First-principles data

Mg on Al's site next to Mg on Al's site in θ-Al2O3 in C2/m (in its lowest form at each charge) was studied in HSEsol (remark: the supercell may bias an open shell's anisotropy; not checked against measurements), where its algebraically smallest eigenvalue of Pij, the elastic dipole tensor, in the +1 charge state with EF at the valence-band edge (positive if the crystal expands) equals 7.5 eV, its middle principal elastic dipole moment at charge +1, Fermi level at VBM (sign convention: positive expands the crystal) equals 19.4 eV and its largest elastic dipole eigenvalue at charge +1, Fermi energy at the valence-band maximum (positive if the lattice expands) equals 21.9 eV.